PtSmF7 in P21/c, #14 by r2SCAN -> hole mass (at 7° from the normal to the bc plane) 5.5 m_e, hole mass (along b) 10 m_e, hole mass (at 7° from c) 13 m_e